Simulation summary

RPBE run on C11b-MoSi₂ (112)[1-10] STGB with interstitial F, 1 solute atom per 0.82 nm² (remark: not checked against measurements) finished: E_seg,min (bulk interstitial reference in MoSi₂, negative = bound) = -3.17 eV
DFT-r2SCAN run on interstitial F at the coincidence interface of tetragonal MoSi2(110) with Ti(0001), lowest-energy interstitial site, 1 solute atom per 0.71 nm², 4:9 surface-cell match, 0.1° rotation, Ti strains of 2.8% and 2.5% (remark: not checked against measurements; an idealized interface, with no sites tried inside the Ti) finished: interstitial segregation energy with respect to bulk MoSi₂ (negative if segregation is exothermic) = -6.02 eV
DFT-r2SCAN run on interstitial H at the tetragonal MoSi₂(110)/Ti-terminated TiN(111) interface, most stable interstitial site, solute density one per 0.71 nm², cells matched 4:9 at the surfaces, in-plane twist 0.1°, TiN strains 0.9% and 0.6% (remark: not checked against measurements; an idealized interface, with no sites tried inside the TiN) finished: interstitial segregation energy with respect to bulk MoSi₂ (negative if segregation is exothermic) = -1.39 eV
DFT-PBEsol run on interstitial carbon at the commensurate interface between tetragonal-phase MoSi₂(110) and silicon-terminated 3C-SiC(111), one solute per 0.71 nm² of interface, lattice-matched at 4:9 surface cells with a 0.1° twist, mismatch strain of -2% and -2.3% taken up by SiC (remark: not checked against measurements; an idealized interface, with no sites tried inside the SiC) finished: E_seg,min (bulk interstitial reference in MoSi₂, negative = bound) = -4.08 eV
DFT-r2SCAN run on interstitial N at the coincidence interface of tetragonal MoSi2(110) with β-Si3N4(0001), most stable interstitial site, solute density one per 0.53 nm², cells matched 3:1 at the surfaces, in-plane twist 29.9°, Si₃N₄ strains 3.1% and 2.8% (remark: not checked against measurements; an idealized interface, with no sites tried inside the Si3N4) finished: interstitial segregation energy with respect to bulk MoSi₂ (negative if segregation is exothermic) = -3.78 eV
RPBE run on interstitial N at the coincidence interface of tetragonal MoSi2(110) with N-terminated wurtzite AlN(000-1), one solute per 0.71 nm² of interface, lattice-matched at 4:9 surface cells with a 0.1° twist, mismatch strain of -2.8% and -3.1% taken up by AlN (remark: not checked against measurements; an idealized interface, with no sites tried inside the AlN) finished: E_seg,min (bulk interstitial reference in MoSi₂, negative = bound) = -3.45 eV